the insertion reaction MoOCl4 + SiHCl → MoO(SiHCl2)Cl3 in the gas phase was studied in ωB97M-V//ωB97X-D3(BJ) (remark: this method missed its lab check on transition metals' reaction enthalpies), where its reaction enthalpy at 298 K equals -262.3 kJ/mol, its Gibbs energy of reaction at 100 °C and 1 bar equals -201.8 kJ/mol, its Gibbs energy of reaction at 200 °C and 1 bar equals -184.8 kJ/mol, its Gibbs energy of reaction at 300 °C and 1 bar equals -167.9 kJ/mol and its Gibbs energy of reaction at 400 °C and 1 bar equals -151.0 kJ/mol. Within PBE0-D3(BJ)//ωB97X-D3(BJ), the gas-phase oxidative addition of SiHCl3 to RhCl3 to form RhH(SiCl3)Cl3 (remark: the same calculation in ωB97M-V missed its lab check on transition metals' reaction enthalpies; a ground state's spin is unsure; a species has a lower, rearranged form; the bond is only partly broken in the product) is found to have a reaction enthalpy at 298 K of -65.5 kJ/mol. the gas-phase abstraction Sc(Me-amd)Cp2 + CH3 → Sc(CH3NC(CH2)NCH3)Cp2 + CH4 (Me-amd: N,N'-dimethylacetamidinate) was studied in r2SCAN-D4//ωB97X-D3(BJ) (remark: the same calculation in ωB97M-V missed its lab check on transition metals' reaction enthalpies), where its reaction enthalpy at 298 K equals -41.5 kJ/mol. the gas-phase reaction Hf(CH3CH(CH3)O)4 + SiH3NHSiH3 → Hf(CH3CH(CH3)O)3(N(SiH3)2) + CH3CH(CH3)OH (second reactant: a molecular model of an imide bridge; surface modeled: silicon nitride) was studied in r2SCAN-D4//ωB97X-D3(BJ) (remark: not checked against measurements), where its reaction enthalpy at 298 K equals 38.8 kJ/mol. the gas-phase reaction WCl5 + Si(OSiH3)3 → WCl4 + SiCl(OSiH3)3 (second reactant: a molecular model of an E′ centre, which is a threefold Si with an unpaired electron; surface modeled: silica) was studied in ωB97M-V//ωB97X-D3(BJ) (remark: not checked against measurements; strong spin-orbit coupling is left out), where its reaction enthalpy at 298 K equals -263.0 kJ/mol, its Gibbs energy of reaction at 100 °C and 1 bar equals -259.6 kJ/mol, its Gibbs energy of reaction at 200 °C and 1 bar equals -258.3 kJ/mol, its Gibbs energy of reaction at 300 °C and 1 bar equals -256.8 kJ/mol and its Gibbs energy of reaction at 400 °C and 1 bar equals -255.3 kJ/mol. the gas-phase addition MoO2(acac)2 + Si2H6 → MoO(SiH3O)(SiH3)(acac)2 (acac: acetylacetonate) was studied in r2SCAN-D4//ωB97X-D3(BJ) (remark: not checked against measurements; a species has a lower, rearranged form), where its reaction enthalpy at 298 K equals -21.3 kJ/mol. the gas-phase abstraction Rh(EtCp)(cod) + H → Rh(cyclo[CH2CH2CHCHCH2CHCHCH])(EtCp) + H2 (cod: 1,5-cyclooctadiene) was studied in ωB97M-V//ωB97X-D3(BJ) (remark: this method missed its lab check on transition metals' reaction enthalpies), where its reaction enthalpy at 298 K equals -61.9 kJ/mol, its Gibbs energy of reaction at 100 °C and 1 bar equals -73.0 kJ/mol, its Gibbs energy of reaction at 200 °C and 1 bar equals -76.2 kJ/mol, its Gibbs energy of reaction at 300 °C and 1 bar equals -79.6 kJ/mol and its Gibbs energy of reaction at 400 °C and 1 bar equals -83.1 kJ/mol. the gas-phase protolysis Ti(OH)Cl3 + H2O → Ti(OH)2Cl2 + HCl was studied in PBE0-D3(BJ)//ωB97X-D3(BJ) (remark: the same calculation in ωB97M-V missed its lab check on transition metals' reaction enthalpies), where its reaction enthalpy at 298 K equals 16.3 kJ/mol.